r²SCAN run on V5B3C in Cmcm finished: V/N = 9.6 Å3/atom